DFT-PBEsol run on orthorhombic NbNiSi in Pnma, orthorhombic, (100) face, 9.3 Å thin film finished: WF = 3.3 eV
DFT-HSE06 run on tetragonal Zr₄NbPd₃ in P4/mmm, tetragonal, (110) face, 12.0 Å thin film (remark: doubtful: it includes the strain energy of another functional's geometry) finished: surface formation energy = 1.7 J/m^2
DFT-r2SCAN run on cubic NbRu₂Al in Fm-3m, cubic, point defect Mn_{Nb}, 1 out of 8 finished: a-axis length = 6.130 angstrom, mean dopant–neighbour distance over the 8 closest atoms = 2.624 angstrom, ΔV/V (per-atom volumes) = -1.161 %
WC run on α-GeTe, point defect Ag_{Ge}, 1 out of 16 (remark: doubtful: it includes the strain energy of another functional's geometry) finished: energy of substitution = 0.4 eV